DFT results

When [V(NH2OH)(H2O)5]³⁺ in aqueous solution (octahedral, triplet, ligand bound by 1 O on N, protonated at amine N; ligand, in any protonation state: hydroxylamine) is calculated with B3LYP-D4/C-PCM with no outer waters, the bond length from V to the ligand's O on N is 1.882 Å, the min. V–water bond length is 2.044 Å and the length of the longest vanadium–water bond is 2.074 Å.